orthorhombic CsMn2GaO6 in Cmcm by r2SCAN+U (remark: the magnetic order is undecided) -> net magnetization 0.6 μB/atom
BaCu6SiP in P4mm by r2SCAN+rVV10 -> net magnetization 0.0 μB/atom
ScHCl in R-3m by vdW-DF3-opt2 -> net magnetization 0.0 μB/atom
orthorhombic Zr2OsPtSb2 in Pmn2_1 by r2SCAN+D3 -> net magnetization 0.0 μB/atom